Simulation summary

Crystal; Symmetry; System; Theory; Result
hexagonal HfZr3Pb2As2; P-6m2; -; r2SCAN; "mean density of states in a window of roughly ±0.4 eV centred on E_F 0.659 states/eV per atom; total-energy difference E − E(ordered P3m1) 0.003 meV per atom"
triclinic C3H3N7O3; P-1; +0.8% biaxial strain parallel to (100); HSE06+D3; "distance from H to its farthest first-shell neighbor 1.090 Å; ε_⊥ (normal to the (100) plane) -0.405 %"
tetragonal barium titanium selenide (BaTiSe3); P4mm; -; MACE-MPA-0 (machine-learned potential); V/N 26.6 Å3/atom
hexagonal Ni7Ge3Si; P-6m2; -; SevenNet-l3i5 (machine-learned potential); "arithmetic mean of the Voigt and Reuss shear moduli 37.94 GPa; Hill-averaged Young's modulus 106.4 GPa; stiffness matrix element C11 258.5 GPa; stiffness matrix element C12 200.0 GPa; stiffness matrix element C13 115.9 GPa; stiffness matrix element C33 266.7 GPa"